CdInAsS in R3m was studied in G0W0 from r²SCAN (with r²SCAN's spin-orbit coupling added), where its calculated smallest direct gap from G0W0 with spin-orbit coupling equals 0.84 eV and its calculated difference between the direct and fundamental band gaps (G0W0+SOC) equals 0.00 eV.